* lattice diffusion of F in fcc Ir: r2SCAN (remark: this method missed its lab check) energy of the substitutional F above the most stable state of F there 0.00 eV, energy of the pair of substitutional F and a vacancy on Ir sites above the most stable state of F there 0.30 eV, energy of the interstitial F above the most stable state of F there 2.28 eV